Computed values

Compound & Case & Functional & Remark & Initial-state O 1s binding-energy shift (relative to its element's mean in the defect-free film) [eV] & Initial-state O 1s binding-energy shift (relative to the same atom without the defect) [eV] \\
\hline
amorphous InGaZnO4 & O atom (bonded to 1 Ga and 3 Zn; 3.02 Å from the defect) at an O vacancy holding one H (charge -1; as H on metal; the missing O was bonded to 1 Ga and 2 Zn; nearest metals Ga at 1.7 Å, Zn at 1.9 Å, Zn at 2.1 Å, Ga at 3.2 Å and Ga at 3.6 Å) & r2SCAN & not checked against measurements; a learned potential made the glass; it may ionize in a larger cell; metals trap two of the electrons, and in HSE06 such forms are almost never as stable as charge +1; without the cell's charged background, about 0.2 eV higher per unit of positive charge; with the core hole its sign may differ & 0.24 & -0.10 \\